DFT results

compound	case	method	remark	Bader charge of the reacting W atom at the transition state [e]	Bader charge of the reacting O atom at the transition state [e]	Bader charge of the reacting Mo atom at the transition state [e]	Bader charge of the reacting N atom at the transition state [e]
W (110), bare	reaction [CH2O]* + Mo(NtBu)2(NMe2)2 → NMe2* + [CH2O]Mo(NtBu)2(NMe2)* (Mo(NtBu)2(NMe2)2 = bis(tert-butylimido)bis(dimethylamido)molybdenum) at a full inhibitor layer of trimethoxy(propyl)silane (bound by Si(nPr)(OMe)3 → SiC5H13O2* + CH2O* + ½ H2; 2.0 per nm²), 1.48 nm² cell	r2SCAN+rVV10	an unconfirmed saddle	0.66	-1.15	2.23	-1.16